formula & case & functional & remark & result \\
\hline
P_Si–H complex near the SiO$_2$/Si(001) interface (model 3) & 3.4 angstroms inside the silicon from interface 1 & r2SCAN meta-GGA & one site in one model; not checked against measurements & passivation energy E$_{pass}$ vs. molecular H$_2$ (E$_F$ = E$_v$ + E$_g$/2 of Si, exothermic if negative) 0.54 eV \\
an O vacancy with added 2 H near the interface of Al2O3 on cation-terminated In0.5Ga0.5As(001) & 0.1 Å into the In0.5Ga0.5As from interface 1, the upper cation-terminated (001) face of In0.5Ga0.5As against Al2O3 & HISS & one site in one model; not checked against measurements & ΔE(passivation) with H$_2$ molecules as the source or sink of atoms, for ε$_F$ at midgap in In$_{0.5}$Ga$_{0.5}$As (negative values exothermic) -0.09 eV \\
Si vacancy with added 4 H near the interface of HfO2/SiO2 on Si(001) & in the silicon, 3.0 Å away from interface 1 with SiO$_2$, top (001) face & r2SCAN meta-GGA & one site in one model; a nearby site is lower; a lower state of another sort isn't counted; not checked against measurements & passivation energy E$_{pass}$ vs. molecular H$_2$ (E$_F$ = E$_v$ + E$_g$/2 of Si, exothermic if negative) -3.19 eV \\
missing nitrogen atom with 2 added hydrogen atoms near the interface of Si$_3$N$_4$ with the polar faces of GaN & 1.4 Å inside GaN from interface 1, Si$_3$N$_4$/GaN on the (0001) Ga face & HISS & one site in one model; the passivant doesn't stay bonded at the defect; its depth differs with its charge; not checked against measurements & ΔE(passivation) with H$_2$ molecules as the source or sink of atoms, for ε$_F$ at midgap in GaN (negative values exothermic) -0.45 eV \\
missing silicon atom with added H near the interface of amorphous SiO$_2$ on amorphous InGaZnO$_4$ & distance from interface 1 into the amorphous SiO$_2$: 1.8 Å & r2SCAN meta-GGA & one site in one model; includes a wider rearrangement of the stack; not checked against measurements & energy change on passivation, atoms exchanged with H$_2$ molecules, Fermi level at midgap of amorphous InGaZnO$_4$ (negative if exothermic) -2.86 eV \\